Formula & Case & Functional & Remark & Defect formation energy (DFE) at the electrode's E$_F$, w.r.t. C(graphite) and molecular O$_2$ [eV] \\
\hline
C-for-O substitution in a monoclinic HfO$_2$(010) stack with TiN(001) electrodes on both sides and 7.5 extra O per nm² & 9.9 Å from the electrode's outer plane at interface 1, in the monoclinic HfO2, at a site bonded to 3 Hf, 9.4×10¹³ per cm² & HSE06 & one site in one model; far spins add noise; not checked against measurements & 9.12 \\